Simulation summary

When the recoil ejection of SiHCl2 from the surface of slab of Si(100)-(2×1) with each dimer atom capped by one H and HCl subsequently added at an areal density of 2.5 nm⁻² (kick along the outward normal to the group SiHCl2 as a whole, which has 1 Si-Si bond to the surface and whose Si lies 1.08 Å below the highest atom, 1.18 nm² cell at 0 K, one trajectory after a recoil of 4.356 eV) is calculated with r²SCAN molecular dynamics, the normal kinetic energy of SiHCl2 at 18.39 fs is 3.69 eV, the normal kinetic energy of SiHCl2 at 38.19 fs is 2.70 eV, the normal kinetic energy of SiHCl2 at 62.39 fs is 1.73 eV, the normal kinetic energy of SiHCl2 at 95.39 fs is 0.84 eV and the normal kinetic energy of SiHCl2 at 152.59 fs is 0.18 eV.